Calculated properties

bare amorphous Al2O3, HfCl4 adsorbed on a full inhibitor layer of (dimethylamino)trimethylsilane (bound by SiMe3(NMe2) → SiC4H12N* + CH3*; 0.9 per nm²), 1.11 nm² cell
functional: transition-state theory on optB88-vdW//r2SCAN+rVV10
remark: not checked against measurements; one patch of a glass that a learned potential made; with estimated vibrations
Arrhenius activation energy of molecular desorption (250 °C): 2.30 eV
log10 of the rate constant of molecular desorption in s⁻¹ (150 °C): -8.8
log10 of the rate constant of molecular desorption in s⁻¹ (250 °C): -3.5
log10 of the rate constant of molecular desorption in s⁻¹ (350 °C): 0.0

diamond cubic Si [Fd-3m], Mg on Si's site, in its lowest form at each charge
functional: DFT-r2SCAN
transition level above valence band (-1/-2): 0.59 eV
pressure coefficient of the transition level's height above the valence band (-1/-2): -2 meV/GPa
pressure coefficient of the transition level's depth below the conduction band (-1/-2): -15 meV/GPa

WC [P-6m2], freestanding 0.43 nm thick membrane with (0001) surface orientation, made, 3 atomic layers, both faces W-terminated, 300 K, current along [11-20]
functional: DFT-r2SCAN
remark: not checked against measurements
ballistic conductance per width (Fermi level shifted by -0.2 eV): 2.78 G₀/nm
ballistic conductance per width (Fermi level shifted by -0.1 eV): 2.75 G₀/nm
ballistic conductance per width (Fermi level shifted by +0.1 eV): 2.89 G₀/nm
ballistic conductance per width (Fermi level shifted by +0.2 eV): 4.53 G₀/nm

the gas-phase protolysis IrF6 + HCOOH → Ir(HCOO)F5 + HF
functional: transition-state theory with Eckart tunneling on r2SCAN-D4//ωB97X-D3(BJ)
remark: the same calculation in ωB97M-V missed its lab check on rates; strong spin-orbit coupling is left out
log10 of the rate constant in cm³ molecule⁻¹ s⁻¹ (100 °C, high-pressure limit): -37.0
log10 of the rate constant in cm³ molecule⁻¹ s⁻¹ (200 °C, high-pressure limit): -31.8
log10 of the rate constant in cm³ molecule⁻¹ s⁻¹ (300 °C, high-pressure limit): -28.3
log10 of the rate constant in cm³ molecule⁻¹ s⁻¹ (400 °C, high-pressure limit): -25.8

acac adsorbed on Co/Si-terminated CoSi2(110), acac: acetylacetonate
functional: rev-vdW-DF2
remark: this method missed its lab check
formation energy (against CH4(g), H2O(g) and H2(g)): 3.56 eV

hydroxylated monoclinic HfO2(-111), with 2.3 terminal OH and 2.3 bridging OH per nm², N atom (bonded to 2 C) of intact adsorbed 1,2,4-triazole, coverage 0.76 per nm²
functional: r2SCAN ΔSCF on r2SCAN+rVV10 geometries
remark: not checked against measurements
core-level N 1s binding-energy shift (relative to N bonded to 2 C in gaseous triazole): -0.63 eV
initial-state part of the N 1s shift (relative to N bonded to 2 C in gaseous triazole): 0.56 eV
final-state (screening) part of the N 1s shift (relative to N bonded to 2 C in gaseous triazole): -1.19 eV

a-C:H with 36 at.% H (modeled as C96H54), one HCl molecule, at one cell's bottleneck, in a ring of 27 C atoms, centred 1.48 Å from the nearest atom of the undisturbed glass, closest contact H to C 1.45 Å
functional: r2SCAN+rVV10
remark: not checked against measurements; the glass is a bond-switching model; for the intact gas, which may also react with the glass
barrier to permeation (highest point of the easiest path through the glass, relative to the free gas): 3.49 eV
barrier to diffusion (highest point of the easiest path through the glass, relative to the lowest site): 3.98 eV
zero-point correction to the barrier to permeation: 0.07 eV

step in which adsorbed MoF5 and adsorbed SiH3 react to give adsorbed MoF4 and adsorbed SiH3F on Si-terminated Mo3Si(110)
functional: rev-vdW-DF2
remark: this method missed its lab check
activation barrier from the separately adsorbed reactants: 0.50 eV

isolated neutral Sr–I diatomic system, lowest electronic state found, spin-unrestricted
functional: scalar-relativistic r2SCAN
net number of unpaired spins (0.8 Å apart): 1
net number of unpaired spins (0.9 Å apart): 1
net number of unpaired spins (1 Å apart): 1
net number of unpaired spins (1.1 Å apart): 3
net number of unpaired spins (1.2 Å apart): 3
net number of unpaired spins (1.3 Å apart): 3

wz-GaN with a cation-site Y concentration of 33.3%, (0001) film at +2% biaxial strain, one quasi-random Ga32Y16N48 cell, single domain
functional: DFT (LDA)
remark: not checked against measurements
piezoelectric constant e33: 2.29 C/m²
piezoelectric constant e31: -0.60 C/m²
piezoelectric constant e15: -0.25 C/m²
piezoelectric constant e31,f of a clamped film: -1.88 C/m²

clean (111) surface of rhodium, surface Rh atom (bonded to 9 Rh, and to O and C of the adsorbate; level with the adsorbate-free surface's top heavy atom) beside reacted W(CO)6 (split into C4O4W (on Rh) and 2 × CO (on Rh)), coverage 1.01 per nm²
functional: r2SCAN on r2SCAN+rVV10 geometries
remark: other products may be lower
Bader charge of Rh (ground state): 0.13 e
Bader charge of Rh (with the core hole, counting its charge): 0.00 e

O in place of one Si atom 4.4 Å below the Si-terminated tetragonal WSi2(112) surface, O relaxes off the site
functional: r2SCAN+rVV10 on rescaled rev-vdW-DF2 geometries
remark: the same calculation in rev-vdW-DF2 missed its lab check on pure metals
substitution energy (O taken from gaseous H2O minus H2, Si returned to solid Si): 3.55 eV

bare ruthenium(0001), reaction Ru(chd)(CO)3 → Ru(chd)(CO)2* + CO* (Ru(chd)(CO)3 = tricarbonyl(1,3-cyclohexadiene)ruthenium) at a full inhibitor layer of aniline (bound by aniline → C6H6N* + ½ H2; 1.9 per nm²), 1.57 nm² cell, gas at 10 Pa
functional: transition-state theory on rev-vdW-DF2//r2SCAN+rVV10
remark: not checked against measurements; from a constrained structure, not a true saddle; with estimated vibrations
log10 of the net rate per site in s⁻¹, ignoring competing reactions (150 °C): 4.2
log10 of the net rate per site in s⁻¹, ignoring competing reactions (250 °C): 4.2
log10 of the net rate per site in s⁻¹, ignoring competing reactions (350 °C): 4.1

the aqueous equilibrium [Ni(C4H5O6)(H2O)4]⁺ + H2O ⇌ [Ni(C4H4O6)(H2O)5] + H⁺, ligand, in any protonation state: L-tartrate
functional: PBE0-D3(BJ)/SMD//B3LYP-D4 with 12 explicit outer waters
remark: the same calculation in ωB97M-V/SMD missed its lab check; the method's mean absolute error on like measurements is 2.2 log units
pKa at 25 °C: 3.4

otherwise H-covered Si(001)-2×1, reaction SiHCl3(g) → SiHCl2* + Cl* (dissociative adsorption) at the two atoms of one dimer (bare Ge and bare Ge), 2.36 nm² cell
functional: transition-state theory on RPBE//r2SCAN+rVV10
remark: r2SCAN+rVV10 missed its lab check on barriers
log10 of the rate of crossing the barrier in s⁻¹ (from the gas at 1 Torr, per free site, 400 °C): -4.4
log10 of the rate of crossing the barrier in s⁻¹ (from the gas at 1 Torr, per free site, 600 °C): -3.1
log10 of the rate of crossing the barrier in s⁻¹ (from the gas at 1 Torr, per free site, 800 °C): -2.3
log10 of the rate of crossing the barrier in s⁻¹ (from the gas at 1 Torr, per free site, 1000 °C): -1.6

amorphous In-Ga oxide (In:Ga = 1:1), 14 O atoms (those within 4 Å of the defect) at interstitial H (charge -1; as H on metal; nearest metals Ga at 1.7 Å, In at 2.0 Å, Ga at 2.7 Å, In at 3.3 Å and In at 3.3 Å)
functional: DFT-r2SCAN
remark: not checked against measurements; a learned potential made the glass; usually not the lowest form at this charge; without the cell's charged background, about 0.2 eV higher per unit of positive charge
mean initial-state O 1s binding-energy shift (relative to the same atoms without the defect): -0.19 eV

amorphous In-Ga-Zn oxide (In:Ga:Zn = 2:2:1), O atom (neighbours Ga at 1.83 Å (which has 4 O), In at 2.20 Å (6 O), In at 2.27 Å (6 O); H at 2.10 Å; 2.1 Å from the defect) at interstitial H (charge 0; as H on metal; nearest metals In at 2.3 Å, Ga at 2.3 Å, In at 2.4 Å, Ga at 2.4 Å and Ga at 2.9 Å)
functional: DFT-r2SCAN
remark: a learned potential made the glass; this form is never the stable one in HSE06
isotropic ¹⁷O hyperfine coupling: -63.0 MHz
principal ¹⁷O hyperfine value (smallest in size): -42.0 MHz
principal ¹⁷O hyperfine value (middle in size): -42.0 MHz
principal ¹⁷O hyperfine value (largest in size): -104 MHz

gas-phase reaction e + CoH2Cl → CoH2 + Cl⁺ + 2e
functional: PBE0-D3(BJ)//ωB97X-D3(BJ)
remark: not checked against measurements; a ground state's spin is unsure; a species has a lower, rearranged form
thermochemical threshold energy at 0 K: 15.10 eV

regular O atom near the a-Al2O3/a-InGa3Zn2O8 interface, 6.3 Å into the amorphous InGa3Zn2O8 from interface 1, total charge +1, reaction: O-H → H on another O, sought towards the channel's middle
functional: DFT-HSE06
remark: one path at one site in one model; not checked against measurements
forward barrier: 0.75 eV
reverse barrier: 0.58 eV
reaction energy (final less initial state): 0.17 eV

regular Al-O bond near the a-HfO2/a-Al2O3 interface, 0.3 Å into the amorphous Al2O3 from interface 2, total charge 0, reaction: Al-O + H2O → Al-OH + H-O
functional: DFT-r2SCAN
remark: one path at one site in one model; not checked against measurements
forward barrier: 0.88 eV
reverse barrier: 0.07 eV
reaction energy (final less initial state): 0.81 eV

NbPtGe [Pnma], r2SCAN structure, axes b < a < c
functional: DFT-PBEsol
mean Fermi velocity: 2.84 ×10⁵ m/s

4H-SiC, tantalum substitutional on silicon, on the quasi-cubic site of Si, net spin 1 μB at charge 0 and 2 μB at charge -1
functional: DD-r2SCAN
remark: such values missed their lab check
relaxation energy (charge 0, from the geometry of charge -1): 0.38 eV
Huang Rhys factor (charge 0, from the geometry of charge -1): 13
effective phonon energy (charge 0, along the 0/-1 configuration coordinate): 25 meV
relaxation energy (charge -1, from the geometry of charge 0): 0.34 eV
Huang Rhys factor (charge -1, from the geometry of charge 0): 12
effective phonon energy (charge -1, along the 0/-1 configuration coordinate): 23 meV

the reaction MoO(acac)2(OH)* + H* → MoO(acac)2* + H2O* on Mo(110), acac: acetylacetonate
functional: r2SCAN+rVV10//rev-vdW-DF2
remark: the same calculation in rev-vdW-DF2 missed its lab check; only an estimate, as no saddle converged
activation barrier from the separately adsorbed reactants: 1.52 eV

m-ZrO2(-111), clean surface, etch step SF6(g) → F (on 1 Zr) + F (on 2 Zr) + SF4 (on 1 Zr), where the SF4 is held only through its F, with no bond from its S to the surface (SF6 breaking its S-F bond), 1.33 nm² cell
functional: r2SCAN+rVV10
remark: not checked against measurements
adsorption energy before reaction (negative if bound): -0.44 eV

substitutional F at the O site in a-InGaZnO with In:Ga:Zn = 1:4:1, at an O site originally bonded to Ga at 1.81 Å, Ga at 1.87 Å, Zn at 1.94 Å
functional: DD-PBE0
remark: a learned potential made the glass; not checked against measurements; one site in one model
transition level below conduction band (+1/-1): -0.05 eV

a 3-atom Sn cluster on bare tetragonal W2N(001), of the β-Mo2N type, unreacted with the surface
functional: DFT-PBEsol
remark: the same calculation in r2SCAN+rVV10 missed its lab check; the program warned about an electronic state; the surface is metastable, as it has a lower form
energy of the heaped or upright form less the flat-lying form: 6.00 eV

Si2H6 adsorbate on the Si termination of HfSi(210) (axis convention b < c < a)
functional: detailed balance with unit sticking on RPBE//rev-vdW-DF2
remark: the same calculation in rev-vdW-DF2 missed its lab check on binding energies
log10 of the desorption rate constant in s⁻¹ (200 °C): 10.7
log10 of the desorption rate constant in s⁻¹ (300 °C): 11.9
log10 of the desorption rate constant in s⁻¹ (400 °C): 12.7

gas-phase dissociative electron attachment e⁻ + AuMe2(PMe3) → AuMe2⁻ + PMe3
functional: PBE0-D3(BJ)//ωB97X-D3(BJ)
remark: not checked against measurements
thermochemical threshold energy at 0 K: -1.37 eV

(11-20) 180° domain wall in wurtzite ZnSe, the armchair inversion boundary
functional: HSE06 on r2SCAN+rVV10 geometries
remark: not checked against measurements
wall energy: 144.6 mJ/m²
barrier for the whole wall to move one step: 120.0 mJ/m²

one Ti atom on suspended single-layer 1H-WSe2 with a pair of neighbouring V_Se in the upper face
functional: rev-vdW-DF2 on r2SCAN+rVV10 geometries
remark: the same calculation in r2SCAN+rVV10 missed its lab check
binding energy (at its deepest site, against the free atom, positive if bound): 5.50 eV
energy relative to an adatom on the pristine sheet (at its deepest site): -3.75 eV

gas-phase dissociative electron attachment e⁻ + MoCp(allyl)(CO)2 → MoCp(allyl)(CO)⁻ + CO
functional: ωB97M-V//ωB97X-D3(BJ)
remark: not checked against measurements
thermochemical threshold energy at 0 K: 0.65 eV

periclase (MgO), nitrogen substitutional on oxygen, neutral, 1 unpaired electron, 1e20 defects/cm³, 300 K, relaxation-time approximation
functional: PBEsol (partly with r2SCAN force constants) + T-matrix and Boltzmann transport
remark: the same calculation in r2SCAN missed its lab check; leaves out scattering by the defect's spin or reorientation; the change in the bonds probably reaches beyond the atoms calculated; sensitive to a small gap between the defect's levels
phonon frequency (below which 50% of the heat is carried): 6.3 THz
phonon mean free path (below which 50% of the heat is carried): 28 nm